Computed values

formula & space group & system & functional & remark & result \\
\hline
Ca$_2$PtAu & P2$_1$/m, no. 11 & (110) face, film thickness 10.2 Å & GGA-PBEsol & - & D(E) averaged from about 0.2 eV below to about 0.2 eV above E$_F$ 0.381 states/eV per atom \\
CeMo$_2$CSi$_2$ & P4/mmm, no. 123 & substitutional As impurity at the Si site, 1 in every 8 substituted & GGA-PBEsol & - & substitution energy 0.16 eV \\
Tl$_3$CO$_3$F & P6$_3$/m, no. 176 & substitutional In impurity at the Tl site, 1 in every 12 substituted & GGA-PBEsol & - & lattice parameter a 7.471 Å; cell length c 5.984 Å; average of the 8 shortest interatomic distances from the doping site 2.902 Å; volume change per atom 0.335 % \\
Ti$_3$Nb$_2$Ru$_5$ & P4/mmm, no. 123 & (110) face, film thickness 6.5 Å & HSE06 hybrid DFT & - & workfunction 4.62 eV \\
B2AsP & P-4m2 & - & GGA-PBEsol & - & calculated widest band gap in the vicinity of the Fermi level 0.921 eV; calculated E$_{gap}$ (HOMO-LUMO) 0.921 eV \\
Ti$_2$V$_{10}$Cr$_3$Mo & Pmmm, no. 47 & - & HISS & - & volume 13.1 Å³/atom \\
Y$_3$MoC$_3$ & Cmcm, no. 63 & - & r2SCAN meta-GGA & - & lattice parameter a 8.826 Å; unit-cell parameter b 10.57 Å; cell length c 5.155 Å \\
SrYAgSTe$_2$ & Cmcm, no. 63 & (010) face, film thickness 14.3 Å & r2SCAN meta-GGA & - & electron affinity χ 2.18 eV \\
In$_5$GaP$_5$As & Pmm2, no. 25 & neutral P self-interstitial, supercell size: 24 atoms, reference: pure elements & HSE06 hybrid DFT & doubtful: it includes the strain energy of another functional's geometry & formation energy E$_f$ 3.16 eV \\
Mo4NiCuAl10 & Pmmm & neutral Mo vacancy (site 1 of 3), 32-atom cell, from the pure elements & r2SCAN meta-GGA & - & formation energy E$_f$ 2.00 eV \\
Ta$_5$VCN$_5$ & P3m1, no. 156 & neutral C on the N site (site 1 of 5), 48-atom host supercell & OFR2 & - & D(E) averaged from about 0.4 eV below to about 0.4 eV above E$_F$ 0.356 states/eV per atom \\
ScHfPt$_4$In$_2$ & P-6m2, no. 187 & substitutional W impurity at the Hf site, 1 in every 4 substituted & rev-vdW-DF2 & doubtful: it includes the strain energy of another functional's geometry & substitution energy 3.43 eV \\
Sr$_2$Mg$_2$ZnCu$_3$Si$_4$ & Cm, no. 8 & - & AM05 & doubtful: it includes the strain energy of another functional's geometry & formation energy referenced to the P-3m1 phases of SrMgZn$_2$Si$_2$ and SrMgCu$_2$Si$_2$ -0.284 meV/atom \\
GaBAs$_2$ & P3m1, no. 156 & neutral vacancy on the As sublattice (next to 1 B and 3 Ga), 36-atom host supercell & HSE06 hybrid DFT & doubtful: the moment doesn't fit the electron count, so bands are partly filled on this k-mesh & calculated E$_{gap}$ (HOMO-LUMO) 0.000 eV; total spin moment per cell 0.749 Bohr magnetons; largest on-site spin moment 0.246 Bohr magnetons \\
Zn5SeTe4 & Cm & - & HSE06 hybrid DFT & - & calculated bandgap 2.12 eV \\
Fe$_3$Pt$_2$Ni & P4/mmm, no. 123 & (110) face, film thickness 3.7 Å & HSE06 hybrid DFT & doubtful: it includes the strain energy of another functional's geometry & surface energy per unit area 2.02 J m⁻² \\
In2Ga2PSb3 & R-3m & (11-20) surface, 9.9 Å film & TASK & doubtful & D(E) averaged from about 0.2 eV below to about 0.2 eV above E$_F$ 0.349 states/eV per atom \\
ScGeSbTe4 & Cm & neutral Cu interstitial, 42-atom cell, from the pure elements & PET-OMat-S (machine-learned potential) & - & formation energy E$_f$ -0.08 eV \\
MgHgZn$_2$TeSe$_3$ & Cm, no. 8 & - & r2SCAN meta-GGA & - & volume 26.6 Å³/atom \\
CdZnO$_2$ & Pna2$_1$, no. 33 & (100) face, film thickness 8.8 Å & r2SCAN meta-GGA & - & surface energy per unit area 0.95 J m⁻² \\
Ir$_2$In$_3$ & P-3m1, no. 164 & (0001) face, film thickness 11.0 Å & HSE06 hybrid DFT & - & workfunction 4.38 eV \\
Ti$_4$CuAl$_3$ & R3m, no. 160 & (11-20) face, film thickness 5.7 Å & HSE03 & doubtful: the cells may differ in a second way, such as a distortion that only some of them made, so their differences needn't come from the stated change & D(E) averaged from about 0.2 eV below to about 0.2 eV above E$_F$ 0.532 states/eV per atom \\
Co$_4$Pd$_4$PtNi$_4$ & I4/m, no. 87 & - & r2SCAN meta-GGA & doubtful: it includes the strain energy of another functional's geometry & formation energy referenced to the I4/m phases of Co$_4$Pt$_5$Ni$_4$ and Co$_4$Pd$_5$Ni$_4$ 10.58 meV/atom \\
Zr$_3$SiO$_8$ & I-42m, no. 121 & substitutional N impurity at the O site (4-fold site), 1 in every 32 substituted & GGA-PBEsol & - & substitution energy 5.22 eV \\
hexagonal Na3P & P63/mmc & neutral P vacancy, 24-atom cell, P-rich & DFT-LDA & doubtful: it includes the strain energy of another functional's geometry & formation energy E$_f$ 2.52 eV \\
GeSi$_{13}$C$_2$ & Cm, no. 8 & neutral vacancy on the Si sublattice (site 8 of 10), supercell size: 32 atoms, reference: pure elements & GGA-PBEsol & - & formation energy E$_f$ 1.67 eV \\
Sc2Co2Si & Immm & (100) surface, 7.5 Å film & MACE-MPA-0 (machine-learned potential) & - & surface energy per unit area 1.82 J m⁻² \\
MnPdGa$_2$ & P4/mmm, no. 123 & (110) face, film thickness 5.9 Å & HSE12s & doubtful & workfunction 4.51 eV \\
MgCdTe$_2$ & P4/mmm, no. 123 & - & SCAN & - & reflectance at 589 nm 34.28 %; n(589 nm) 3.782; imaginary part of the refractive index at 589 nm 0.391; imaginary part of the refractive index at 193 nm 2.284 \\
Sb6S2Te7 & C2/m & (110) surface, 8.2 Å film & HSE06 hybrid DFT & - & mean nearest-neighbour distance 2.689 Å; z$_{max}$ − z$_{min}$ of the slab's atomic positions 7.209 Å; shortest interatomic distance d$_{min}$ 2.440 Å \\
Ti2Sn3S6Se4 & C2/m & - & TM & doubtful: it includes the strain energy of another functional's geometry & ΔH$_f$ -0.76 eV/atom \\
NaPdO6I & P312 & (11-20) surface, 5.1 Å film & PBEsol+DMFT & - & calculated bandgap 1.74 eV \\